At the r²SCAN level, Tl4InBr3I2 (space group C2/m) shows a frequency of the highest optical mode at Γ in the computed cell of 92.82 1/cm and a formation energy referenced to the C2/m phases of Tl5Br3I2 and In5Br3I2 of 1.318 meV atom⁻¹.
At the GGA-PBEsol level, the cadmium selenide CdSe (space group C2/m) shows a frequency of the highest optical mode at Γ in the computed cell of 159.1 1/cm.